Simulation summary

Task: estimate the r2SCAN+rVV10 result for a (0001) slab of rhombohedral Bi$_{3}$In$_{3}$S$_{8}$ (bismuth indium sulfide) [R$\bar{3}$m] (terminated by half a plane of In, with In and 4 S beneath).
Answer: surface energy γ 0.25 J m⁻²

Q: What does r2SCAN+rVV10 give for the tetragonal MnBaSbF (101) surface [P4/nmm] (Ba-terminated, with MnF beneath)?
A: The surface energy γ is 0.80 J m⁻².

Q: What does r2SCAN give for a (10$\bar{1}$0) slab of rhombohedral In$_{6}$Bi intermetallic [R$\bar{3}$] (In-terminated, with In and In beneath)?
A: The surface energy γ is 0.36 J m⁻².

Task: estimate the r2SCAN result for a (11$\bar{2}$0) slab of trigonal Mg$_{2}$Pd$_{3}$Cu intermetallic [P$\bar{3}$m1] (Mg$_{2}$Pd$_{3}$Cu-terminated, with Mg$_{2}$Pd$_{3}$Cu beneath).
Answer: surface energy γ 1.34 J m⁻²

Task: estimate the r2SCAN+rVV10 result for a (01$\bar{1}$8) slab of rhombohedral Sn$_{3}$Se$_{4}$ (tin selenide) [R$\bar{3}$m] (Sn-terminated, with Se beneath).
Answer: surface energy γ 0.31 J m⁻²

Task: estimate the r2SCAN result for the NaZn13-type Cu$_{13}$La (111) surface (terminated by half a plane of La, with 3 Cu beneath).
Answer: surface energy γ 1.58 J m⁻²

Task: estimate the r2SCAN result for the (110) surface of MgP2O6 [C2/c] (ending in O over P).
Answer: surface energy γ 0.72 J m⁻²

Q: What does r2SCAN give for a (001) slab of monoclinic Cs$_{2}$U$_{2}$O$_{7}$ (cesium diuranate) [C2/m] (Cs-terminated, with O beneath)?
A: The surface energy γ is 0.29 J m⁻².

Q: What does r2SCAN give for a (11$\bar{2}$) slab of monoclinic La$_{5}$Pd$_{2}$O$_{12}$ (lanthanum palladium oxide) [C2/m] (O-terminated, with PdO$_{4}$, O and 5 La beneath)?
A: The surface energy γ is 0.81 J m⁻².

Q: What does r2SCAN give for the (112) surface of Sr2Pt4Al3Sn [P-4m2] (ending in Al over Pt)?
A: The surface energy γ is 0.97 J m⁻².

Task: estimate the r2SCAN result for the (001) surface of Ba2La(CO3)3F [P21/m] (ending in BaF over 2 O).
Answer: surface energy γ 0.52 J m⁻²

Task: estimate the r2SCAN result for a (100) slab of orthorhombic Sc$_{2}$InSe$_{4}$ (scandium indium selenide) [Cmcm] (Sc$_{2}$InSe$_{4}$-terminated, with Sc$_{2}$InSe$_{4}$ beneath).
Answer: surface energy γ 0.64 J m⁻²